{"compound": "NaAlAg2Cl6", "space_group": "R3, No. 146", "system": "external pressure of 6 GPa", "method": "DFT (LDA)", "CBM effective mass [m_e]": 0.33}
{"compound": "SrMoFeP2", "space_group": "I-4m2, No. 119", "method": "DFT-PBEsol", "lowest optical phonon frequency at Γ (imaginary shown as negative) [cm^-1]": 103.6}
{"compound": "Mo4TiSe8Te2", "space_group": "P3m1", "method": "r2SCAN+rVV10", "density [g cm⁻³]": 6.703, "average nearest-neighbor distance [Å]": 2.571, "cell length a [Å]": 3.407, "c-axis lattice parameter [Å]": 32.49, "Mo-site bond length averaged over the 6 nearest neighbours [Å]": 2.601}
{"compound": "Sn3PbO8", "space_group": "Pm", "system": "-2% biaxial strain in the (001) plane", "method": "DFT-PBEsol", "computed band-gap energy [eV]": 0.60}